First-principles data

HSE06+D3(BJ) predicts that Sn3STe2Se3 [P1] has a formation energy referenced to the R3 phases of Sn3SSe5 and Sn3STe5 of 5.884 meV/atom.